Crystal & Symmetry & System & Theory & Minimum optical phonon frequency ω_min at the Γ point (imaginary modes negative) [cm^-1] \\
\hline
Ni3In2Se2 & R-3m, No. 166 & under 4 GPa pressure & DFT-r2SCAN & 82.83 \\
Zr6Al2GaC3 & C2/m, No. 12 & under biaxial strain of -2% in the (001) plane & DFT-PBEsol & 95.91 \\